Calculated properties

| compound | symmetry | functional | remark | ΔE relative to the WZ phase [meV per atom] |
|---|---|---|---|---|
| rocksalt LaN | Fm-3m, no. 225 | r²SCANh | doubtful: it includes the strain energy of another functional's geometry | -16.08 |
| BeS | P42/mnm | PET-OMat-S (machine-learned potential) | - | 42.82 |